First-principles data

SCAN+rVV10 gives IrCoZnGa (F-43m, cubic) an electronic DOS in a window of about ±0.2 eV centered on the Fermi energy of 0.299 states/eV per atom and an average Fermi velocity of 7.369 10⁵ m/s.